CrNi5C2N2 in Cm, #8 by MS-B86bl → density of states within about 0.2 eV of the Fermi level 0.539 states/eV per atom